Calculated properties

Within GGA-PBE, GaAlNAs (P3m1, No. 156) (in the GaAlNP lattice) (remark: doubtful) is found to have a N(E) within ~0.2 eV of EF of 0.124 states/eV per atom.
Within DFT-LDA, Pb₂HfTaO₆ (P4/mmm, No. 123) ((001) in-plane biaxial strain of +1%) is found to have a N(E) within ~0.2 eV of EF of 0.334 states/eV per atom.
Within GGA-PBE, LiBe₂SiGe (P4/nmm, No. 129) (remark: doubtful) is found to have a N(E) within ~0.2 eV of EF of 0.213 states/eV per atom.
Ti₃MoN₂ (Imm2, No. 44) ((001) in-plane biaxial strain of -2%) was studied in GGA-PBE, where its N(E) within ~0.2 eV of EF equals 0.662 states/eV per atom, its total energy per atom referenced to zero strain equals 14.39 meV atom⁻¹ and its average of the two in-plane principal stresses (tension taken as positive) equals -9.785 GPa.
Within GGA-PBE, HfNiZn₅ (P4/mmm, No. 123) is found to have a N(E) within ~0.2 eV of EF of 0.426 states/eV per atom.
ordered Zr₀.₅Ti₀.₅Se₂ (P4̄m2, No. 115) (at 3 gigapascals) was studied in GGA-PBE (remark: doubtful), where its N(E) within ~0.2 eV of EF equals 0.117 states/eV per atom.
Within PW91, SnTe (tin monotelluride) (Fm3̄m, No. 225) (in the GeTe lattice) (remark: doubtful) is found to have a N(E) within ~0.2 eV of EF of 0.101 states/eV per atom.
NbC (niobium(IV) carbide) (R3m, No. 160) was studied in DFT-LDA, where its N(E) within ~0.2 eV of EF equals 0.448 states/eV per atom and its Fermi velocity averaged over the Fermi surface equals 3.034 10⁵ m/s.